Computed values

Within DFT-PBEsol, Cs2PbClI4Br in I4mm (remark: doubtful: the cell and its end members may not have kept one structure) is found to have an E<sub>mix</sub> (ref. Cs<sub>2</sub>PbClBr<sub>5</sub> and Cs<sub>2</sub>PbClI<sub>5</sub>, both I4mm) of 1.990 meV atom⁻¹.
Within DFT-PBEsol, rhombohedral ordered Mg<sub>0.875</sub>Cd<sub>0.125</sub>O in R-3m is found to have a minimum optical phonon frequency ω<sub>min</sub> at the Γ point (imaginary modes negative) of 70.60 1/cm, a Tr(κ<sub>L</sub>)/3 at 300 K of 14.65 W/(m·K), a basal-plane (⊥ c) lattice thermal conductivity at T = 300 K of 18.05 W/(m·K), a κ<sub>L</sub> along the c axis at 300 K of 7.862 W/(m·K) and an isotopically pure lattice thermal conductivity κ<sub>pure</sub> at 300 K, averaged over x, y and z of 15.56 W/(m·K).